Task: estimate the r2SCAN+U result for Cr₂CdAcO₈ [I-4m2].
Answer: energy separation to the next valence band of the same spin 2.00 eV

Task: estimate the DFT (r2SCAN) result for Bi₃O₁₄P₃ [C2].
Answer: energy separation to the next valence band of the same spin 0.06 eV and depth of the opposite-spin valence-band top below the VBM 0.16 eV

Task: estimate the r2SCAN+U result for ScCoCsF₆ [C2/m].
Answer: energy separation to the next valence band of the same spin 0.09 eV

Task: estimate the DFT (r2SCAN) result for GdVO4 [P4/nbm].
Answer: energy separation to the next valence band of the same spin 0.00 eV